DFT results

| formula | symmetry | functional | remark | γ_surf [J/m^2] |
|---|---|---|---|---|
| magnesium tetraphosphide(100) | P2_1/c | DFT-r2SCAN | may be polar | 1.36 |